{"formula": "amorphous Ga-Zn oxide (Ga:Zn = 1:2)", "case": "O vacancy holding one H (charge 0; as H on metal; the missing O was bonded to 4 Zn; nearest metals Zn at 1.5 Å, Zn at 1.6 Å, Zn at 1.8 Å, Zn at 2.4 Å and Zn at 3.5 Å)", "xc": "LAK on r2SCAN geometries", "remark": "not checked against measurements; a learned potential made the glass; this form is never the stable one in HSE06", "standard deviation of the whole ESR pattern from In, Ga and H hyperfine splittings [mT]": 4.9, "standard deviation of the whole ESR pattern from In, Ga and H hyperfine splittings (without the nucleus that adds most) [mT]": 1.4, "participation ratio of the spin (as a share of a cell of about 160 atoms)": 0.051}
{"formula": "amorphous 5:1:6 indium-gallium-zinc oxide", "case": "O vacancy holding one H (charge 0; as H on metal; the missing O was bonded to 2 In and 2 Zn; nearest metals In at 1.7 Å, In at 2.1 Å, Zn at 2.5 Å, Zn at 2.7 Å and Zn at 2.9 Å)", "xc": "HSE06 on r2SCAN geometries", "remark": "not checked against measurements; a learned potential made the glass; it may ionize in a larger cell; this form is never the stable one in HSE06", "standard deviation of the whole ESR pattern from In, Ga and H hyperfine splittings [mT]": 469.9, "standard deviation of the whole ESR pattern from In, Ga and H hyperfine splittings (without the nucleus that adds most) [mT]": 42.2, "participation ratio of the spin (as a share of a cell of about 160 atoms)": 0.035}
{"formula": "amorphous In-Ga-Zn oxide (In:Ga:Zn = 10:1:1)", "case": "O vacancy (charge +1)", "xc": "r²SCAN", "remark": "not checked against measurements; a learned potential made the glass; such forms are almost never the stable ones; most sites may ionize in a larger cell; some sites ionize in HSE06", "standard deviation of the whole ESR pattern from In, Ga and H hyperfine splittings (mean over 11 sites) [mT]": 244.9, "standard deviation of the whole ESR pattern from In, Ga and H hyperfine splittings (lowest of 11 sites) [mT]": 46.4, "standard deviation of the whole ESR pattern from In, Ga and H hyperfine splittings (highest of 11 sites) [mT]": 464.0, "scatter (1σ) of the standard deviation of the whole ESR pattern from In, Ga and H hyperfine splittings (over 11 sites) [mT]": 146.3}
{"formula": "amorphous In-Ga-Zn oxide (In:Ga:Zn = 3:2:1)", "case": "O vacancy with one H 2.8 Å away (charge 0; as H on metal; the missing O was bonded to 1 In, 1 Ga and 2 Zn; the metals nearest to the vacant site are Ga at 2.0 Å, In at 2.0 Å, Zn at 2.2 Å, Zn at 2.5 Å and In at 3.6 Å)", "xc": "HSE06 on r2SCAN geometries", "remark": "not checked against measurements; a learned potential made the glass; it may ionize in a larger cell; this form is never the stable one in HSE06", "standard deviation of the whole ESR pattern from In, Ga and H hyperfine splittings [mT]": 230.2, "standard deviation of the whole ESR pattern from In, Ga and H hyperfine splittings (without the nucleus that adds most) [mT]": 32.1, "participation ratio of the spin (as a share of a cell of about 170 atoms)": 0.052}
{"formula": "amorphous oxide of Ga and Zn in the atomic ratio 1:1", "case": "O vacancy holding one H (charge 0; as H on metal; the missing O was bonded to 1 Ga and 3 Zn; nearest metals Zn at 1.9 Å, Zn at 2.1 Å, Ga at 2.1 Å, Zn at 3.0 Å and Ga at 3.3 Å)", "xc": "HSE06 on r2SCAN geometries", "remark": "not checked against measurements; a learned potential made the glass; the structure isn't a minimum in HSE06; it may ionize in a larger cell; this form is never the stable one in HSE06", "standard deviation of the whole ESR pattern from In, Ga and H hyperfine splittings [mT]": 8.5, "standard deviation of the whole ESR pattern from In, Ga and H hyperfine splittings (without the nucleus that adds most) [mT]": 6.4, "participation ratio of the spin (as a share of a cell of about 160 atoms)": 0.042}
{"formula": "amorphous oxide of In and Ga in the atomic ratio 1:5", "case": "O vacancy with one H 3.0 Å away (charge 0; as H on metal; the missing O was bonded to 3 Ga; the metals nearest to the vacant site are Ga at 1.6 Å, Ga at 1.8 Å, Ga at 2.2 Å, Ga at 3.5 Å and Ga at 3.5 Å)", "xc": "LAK on r2SCAN geometries", "remark": "not checked against measurements; a learned potential made the glass; this form is never the stable one in HSE06", "standard deviation of the whole ESR pattern from In, Ga and H hyperfine splittings [mT]": 84.9, "standard deviation of the whole ESR pattern from In, Ga and H hyperfine splittings (without the nucleus that adds most) [mT]": 15.1, "participation ratio of the spin (as a share of a cell of about 180 atoms)": 0.034}
{"formula": "InGaZnO4 in a low-density amorphous state at 5.53 g/cm³", "case": "O vacancy holding one H (charge 0; as H on metal; the missing O was bonded to 2 In and 1 Ga; nearest metals In at 1.7 Å, In at 2.1 Å, Ga at 2.9 Å, Zn at 3.0 Å and Ga at 3.1 Å)", "xc": "r²SCAN", "remark": "not checked against measurements; a learned potential made the glass; it may ionize in a larger cell; this form is never the stable one in HSE06", "standard deviation of the whole ESR pattern from In, Ga and H hyperfine splittings [mT]": 456.8, "standard deviation of the whole ESR pattern from In, Ga and H hyperfine splittings (without the nucleus that adds most) [mT]": 12.3, "participation ratio of the spin (as a share of a cell of about 170 atoms)": 0.038}
{"formula": "amorphous 3:1:1 indium-gallium-zinc oxide", "case": "O vacancy holding one H (charge 0; with one electron trapped on metals)", "xc": "HSE06 on r2SCAN geometries", "remark": "not checked against measurements; a learned potential made the glass; such forms are almost never the stable ones; most sites may ionize in a larger cell; some sites aren't minima in HSE06; some sites have a separate and much higher structure than the next lower charge's", "standard deviation of the whole ESR pattern from In, Ga and H hyperfine splittings (mean over 12 sites) [mT]": 326.4, "standard deviation of the whole ESR pattern from In, Ga and H hyperfine splittings (lowest of 12 sites) [mT]": 102.1, "standard deviation of the whole ESR pattern from In, Ga and H hyperfine splittings (highest of 12 sites) [mT]": 516.8, "scatter (1σ) of the standard deviation of the whole ESR pattern from In, Ga and H hyperfine splittings (over 12 sites) [mT]": 158.8}
{"formula": "amorphous oxide of Ga and Zn in the atomic ratio 2:1", "case": "O vacancy (charge +1)", "xc": "HSE06 on r2SCAN geometries", "remark": "not checked against measurements; a learned potential made the glass; such forms are almost never the stable ones; some sites may ionize in a larger cell", "standard deviation of the whole ESR pattern from In, Ga and H hyperfine splittings (mean over 33 sites) [mT]": 83.1, "standard deviation of the whole ESR pattern from In, Ga and H hyperfine splittings (lowest of 33 sites) [mT]": 3.7, "standard deviation of the whole ESR pattern from In, Ga and H hyperfine splittings (highest of 33 sites) [mT]": 137.9, "scatter (1σ) of the standard deviation of the whole ESR pattern from In, Ga and H hyperfine splittings (over 33 sites) [mT]": 31.5}
{"formula": "amorphous 1:4:1 indium-gallium-zinc oxide", "case": "O vacancy (charge +1; the missing O was bonded to 3 Ga; nearest metals Ga at 1.8 Å, Ga at 2.1 Å, Ga at 3.0 Å, Zn at 3.1 Å and Ga at 3.5 Å)", "xc": "HSE06 on r2SCAN geometries", "remark": "not checked against measurements; a learned potential made the glass; this form is never the stable one in HSE06", "standard deviation of the whole ESR pattern from In, Ga and H hyperfine splittings [mT]": 107.0, "standard deviation of the whole ESR pattern from In, Ga and H hyperfine splittings (without the nucleus that adds most) [mT]": 33.3, "participation ratio of the spin (as a share of a cell of about 170 atoms)": 0.028}
{"formula": "amorphous In-Ga-Zn oxide (In:Ga:Zn = 1:3:6)", "case": "O vacancy holding one H (charge 0; as H on metal; the missing O was bonded to 1 Ga and 3 Zn; nearest metals Zn at 1.6 Å, Ga at 1.8 Å, Zn at 2.2 Å, Zn at 2.7 Å and Zn at 3.5 Å)", "xc": "LAK on r2SCAN geometries", "remark": "not checked against measurements; a learned potential made the glass; this form is never the stable one in HSE06", "standard deviation of the whole ESR pattern from In, Ga and H hyperfine splittings [mT]": 63.3, "standard deviation of the whole ESR pattern from In, Ga and H hyperfine splittings (without the nucleus that adds most) [mT]": 18.6, "participation ratio of the spin (as a share of a cell of about 150 atoms)": 0.047}
{"formula": "amorphous In-Ga-Zn oxide (In:Ga:Zn = 1:1:4)", "case": "O vacancy (charge +1; the missing O was bonded to 4 Zn; nearest metals Zn at 1.8 Å, Zn at 2.1 Å, Zn at 3.1 Å, Zn at 3.2 Å and In at 3.4 Å)", "xc": "LAK on r2SCAN geometries", "remark": "not checked against measurements; a learned potential made the glass; it may ionize in a larger cell; this form is never the stable one in HSE06", "standard deviation of the whole ESR pattern from In, Ga and H hyperfine splittings [mT]": 9.8, "standard deviation of the whole ESR pattern from In, Ga and H hyperfine splittings (without the nucleus that adds most) [mT]": 3.8, "participation ratio of the spin (as a share of a cell of about 160 atoms)": 0.058}
{"formula": "amorphous In-Ga-Zn oxide (In:Ga:Zn = 4:2:3)", "case": "O vacancy with one H 3.1 Å away (charge 0; as H on metal; the missing O was bonded to 1 In, 1 Ga and 2 Zn; the metals nearest to the vacant site are Zn at 1.9 Å, In at 2.2 Å, In at 2.4 Å, Ga at 2.7 Å and Ga at 3.4 Å)", "xc": "LAK on r2SCAN geometries", "remark": "not checked against measurements; a learned potential made the glass; it may ionize in a larger cell; this form is never the stable one in HSE06", "standard deviation of the whole ESR pattern from In, Ga and H hyperfine splittings [mT]": 335.5, "standard deviation of the whole ESR pattern from In, Ga and H hyperfine splittings (without the nucleus that adds most) [mT]": 25.7, "participation ratio of the spin (as a share of a cell of about 170 atoms)": 0.054}
{"formula": "amorphous oxide of In and Ga in the atomic ratio 1:2", "case": "O vacancy holding one H (charge 0; as H on metal; the missing O was bonded to 2 In and 2 Ga; nearest metals Ga at 1.7 Å, Ga at 2.3 Å, In at 2.4 Å, In at 2.6 Å and Ga at 3.6 Å)", "xc": "HSE06 on r2SCAN geometries", "remark": "not checked against measurements; a learned potential made the glass; it may ionize in a larger cell; this form is never the stable one in HSE06", "standard deviation of the whole ESR pattern from In, Ga and H hyperfine splittings [mT]": 128.4, "standard deviation of the whole ESR pattern from In, Ga and H hyperfine splittings (without the nucleus that adds most) [mT]": 26.1, "participation ratio of the spin (as a share of a cell of about 180 atoms)": 0.026}